Formula, Space group, Theory, Transverse wave speed c_T in a polycrystalline solid [km/s], Debye temperature (elastic) [K]
monoclinic BaNb2O6, C2/m, HISS+SOC, 3.049, 406.4